DFT results

SrBiTeO6 [P-31c] | r2SCAN | average QTAIM atomic volume of Sr 18.1 Å^3 | average QTAIM atomic volume of Bi 16.3 Å^3 | average QTAIM atomic volume of Te 8.7 Å^3 | average QTAIM atomic volume of O 16.3 Å^3